First-principles data

* TiNbRu2 [P4/mmm], (110) surface, 8.7 Å film: DFT-PBE mean NN distance 2.632 Å, height difference between the highest and lowest nuclei in the film 6.819 Å, minimum atomic pair distance r<sub>min</sub> 2.559 Å
* BaEuSi4 [P-3m1]: DFT-r2SCAN mean density of states in a window of roughly ±0.4 eV centred on E<sub>F</sub> 0.598 states/eV per atom, spin polarization near the Fermi level 47.83 %, largest atomic spin magnetic moment 6.733 μB
* trigonal GaAl<sub>2</sub>Sb<sub>3</sub> [P3m1], (11-20) slab, t<sub>film</sub> = 6.5 Å: DFT-PBEsol mean NN distance 2.654 Å, height difference between the highest and lowest nuclei in the film 4.883 Å, minimum atomic pair distance r<sub>min</sub> 2.634 Å
* CuScAsCl [R3m], sheet, 3 layers: DFT (LDA) mean density of states in a window of roughly ±0.2 eV centred on E<sub>F</sub> 0.899 states/eV per atom
* W4MoN5 [Amm2]: DFT-PBEsol formation enthalpy -0.55 eV atom⁻¹
* monoclinic MgP<sub>2</sub>TiS<sub>6</sub> [C2], isolated sheet, 2L: PET-OMat-S (machine-learned potential) (remark: not the ground state; doubtful: it includes the strain energy of another functional's geometry) energy of cleavage -0.11 J m⁻²
* R8 germanium [R-3], C<sub>Ge</sub> defect (site 1 of 2), 1 of 32 replaced: GFN1-xTB (tight binding) mean density of states in a window of roughly ±0.4 eV centred on E<sub>F</sub> 0.174 states/eV per atom
* orthorhombic TiVSi<sub>4</sub> [F222]: DFT-r2SCAN (remark: doubtful: it includes the strain energy of another functional's geometry) formation enthalpy -0.47 eV atom⁻¹
* trigonal Ga<sub>3</sub>Sc<sub>2</sub>AlP<sub>6</sub> [P31m]: DFT-PBEsol volume per atom 22.0 Å³/atom
* rhombohedral ordered Al<sub>1.5</sub>In<sub>0.5</sub>S<sub>3</sub> [R3]: MACE-MPA-0 (machine-learned potential) formation enthalpy -0.87 eV atom⁻¹
* hexagonal YGa<sub>2</sub> [P6/mmm], (11-20) slab, t<sub>film</sub> = 10.6 Å: DFT-PBE mean NN distance 2.720 Å, height difference between the highest and lowest nuclei in the film 9.020 Å, minimum atomic pair distance r<sub>min</sub> 2.466 Å
* trigonal Zr<sub>3</sub>CN<sub>2</sub> [P-3m1], (10-10) slab, t<sub>film</sub> = 11.3 Å: DFT-PBE mean density of states in a window of roughly ±0.2 eV centred on E<sub>F</sub> 0.322 states/eV per atom
* trigonal WSSe [P-3m1], neutral V<sub>Se</sub> defect, 24-atom supercell, elemental reference states: DFT (LDA) (remark: doubtful: it includes the strain energy of another functional's geometry) E<sub>form</sub> 3.08 eV
* RuIr [P4/mmm], (110) surface, 5.7 Å film: DFT-PBEsol surface energy σ 3.55 J m⁻²
* B1 hafnium mononitride, (001) slab, t<sub>film</sub> = 6.8 Å: DFT-PBEsol mean density of states in a window of roughly ±0.2 eV centred on E<sub>F</sub> 0.312 states/eV per atom
* SnGeS4, neutral Ge vacancy in a sheet, 24-atom cell: HSE06@PBE calculated energy of the lowest unoccupied state relative to the highest occupied state 1.542 eV, total spin moment m<sub>s</sub> of the cell 2 μB, largest atomic spin magnetic moment 0.314 μB